DFT results

According to r2SCAN ΔSCF on r2SCAN+rVV10 geometries, a Mg atom (bonded to 3 C, and to 3 O of the surface) of intact adsorbed MgCp2 on hydroxyl-covered (0001) face of alpha-Al₂O₃ bearing 15.3 bridged OH groups per square nanometre (adsorbed at an areal density of 0.73/nm²) (remark: its lab check passed, but had no case like this; partly dissociated, with a bond stretched by over 18%; its calibration, in a metal, may not carry over) has a Mg 2p3/2 binding energy (referenced to the vacuum level of the adsorbate-free surface, calibrated to one measured line) of 53.83 eV.